Computed values

With RPBE, we obtain for the (112) TiPt2Zn surface (I4/mmm, #139) (remark: on (112), next to Ti) a RPBE activation energy for H2 dissociation from the gas phase of 0.34 eV, a dissociation barrier of adsorbed H2 (RPBE) of 0.44 eV and a RPBE transition-state energy for H2 dissociation of 0.34 eV.
Calculations on the (001) Ru4Zn2Si3 surface (I4/mmm, #139) with RPBE (remark: on (001), next to Zn) yield a RPBE activation energy for H2 dissociation from the gas phase of 1.55 eV and a RPBE transition-state energy for H2 dissociation of 1.55 eV.